First-principles data

Formula & Space group & Method & Remark & Result \\
\hline
CaCu$_3$O(PO$_4$)$_3$ & P2$_1$/m, monoclinic & r2SCAN & - & Bader partial charge averaged over Ca sites 1.69 e; Bader partial charge averaged over Cu sites 1.45 e; Bader partial charge averaged over P sites 3.86 e; Bader partial charge averaged over O sites -1.36 e \\
Cu$_3$SbSe$_4$ & Pmn2$_1$, orthorhombic & r2SCAN & - & per-atom electron population of the occupied Cu(3d) states 9.7; DOS-weighted average of E − E$_F$ over occupied Cu 3d states -2.33 eV; per-atom electron population of the occupied Sb(5s) states 1.6; DOS-weighted average of E − E$_F$ over occupied Sb 5s states -10.58 eV; per-atom electron population of the occupied Sb(5p) states 2.6; per-atom electron population of the occupied Se(4p) states 4.7 \\
La$_2$Ag$_4$Zn$_3$In intermetallic & P-4m2, tetragonal & r2SCAN & - & per-atom electron population of the occupied La(5d) states 2.3; DOS-weighted average of E − E$_F$ over occupied La 5d states -1.97 eV; per-atom electron population of the occupied La(4f) states 0.2; DOS-weighted average of E − E$_F$ over occupied La 4f states -1.48 eV; per-atom electron population of the occupied Ag(4d) states 9.8; DOS-weighted average of E − E$_F$ over occupied Ag 4d states -5.14 eV \\
Fr2PtH6 & Fm-3m & r2SCAN & - & Bader partial charge averaged over Fr sites 0.84 e; Bader partial charge averaged over Pt sites 0.11 e; Bader partial charge averaged over H sites -0.30 e \\
Ca2Rh3CuGe4 & P-4m2 & r2SCAN & - & N_3d(E$_F$) of Ca in states/(eV·Ca atom) 0.43; N_4d(E$_F$) of Rh in states/(eV·Rh atom) 0.70; N_3d(E$_F$) of Cu in states/(eV·Cu atom) 0.15; N_4s(E$_F$) of Ge in states/(eV·Ge atom) 0.053; N_4p(E$_F$) of Ge in states/(eV·Ge atom) 0.50 \\
rubidium lanthanum fluoride RbLaF$_4$ & P4/mmm, tetragonal & r2SCAN & - & per-atom electron population of the occupied Rb(4p) states 6.0; occupied Rb 4p band center relative to the valence band maximum -6.57 eV; per-atom electron population of the occupied La(5d) states 0.9; occupied La 5d band center relative to the valence band maximum -1.77 eV; per-atom electron population of the occupied La(4f) states 0.2; occupied La 4f band center relative to the valence band maximum -0.91 eV \\
calcium tantalum molybdenum nitride Ca$_3$Ta$_3$MoN$_8$ & R-3m, rhombohedral & r2SCAN & - & closest Ta–N contact distance 2.11 angstrom; closest Mo–N contact distance 2.14 angstrom; closest Ca–N contact distance 2.41 angstrom \\
BaNi intermetallic & P6$_3$/mmc, hexagonal & r²SCAN+rVV10 & - & CIE 1976 lightness 73; CIELAB a* -2; CIE 1976 b* coordinate 0.00; CIELAB chroma 2 \\
PbTh2N2 & I4/mmm & r2SCAN & - & worst-axis ρ$_{0λ}$ 84.8 ×10⁻¹⁶ Ω m² \\
yttrium bismuth selenide Y$_5$BiSe$_5$ & C2/m, monoclinic & r²SCAN+rVV10 & metallic, and in good metals electrons carry most of the heat & B/G 1.62; compressional wave velocity 4.46 km/s; shear wave velocity 2.60 km/s; mean sound velocity v$_m$ 2.88 km/s; Debye temperature (Θ$_D$) 286 K; lower limit of lattice thermal conductivity 0.60 W m⁻¹ K⁻¹ \\
ordered Hf$_{0.75}$Ti$_{0.25}$Zn$_2$ & P3m1, trigonal & r2SCAN & - & largest local spin moment inside an integration sphere 1.42 Bohr magnetons \\
silver copper scandium chloride AgCuScCl$_6$ & C2/c, monoclinic & r²SCAN+U & - & formation energy from the elements -1.45 eV/atom \\
SrMgAg$_4$Ga$_2$ intermetallic & R-3m, rhombohedral & r2SCAN & - & formation energy from the elements -0.17 eV/atom \\
Ca4Ti4O11 & Pm & r²SCAN+U & - & electron band mass 1.50 m_0 \\
ScPd$_5$Al intermetallic & P4/mmm, tetragonal & r2SCAN & metallic, and in good metals electrons carry most of the heat & B/G 2.73; compressional wave velocity 4.99 km/s; shear wave velocity 2.48 km/s; mean sound velocity v$_m$ 2.78 km/s; Debye temperature (Θ$_D$) 329 K; lower limit of lattice thermal conductivity 0.87 W m⁻¹ K⁻¹ \\
LaSc$_2$Au$_4$Al intermetallic & R-3m, rhombohedral & r2SCAN & - & energy width ΔE of the hyperbolic window 0.00 eV; mean imaginary part of the interband dielectric function from 800 to 2500 nm 49 \\